Computed values

rhombohedral NaSe2Tb [R-3m] | GGA-PBEsol | magnetic moment 1.50 μB per atom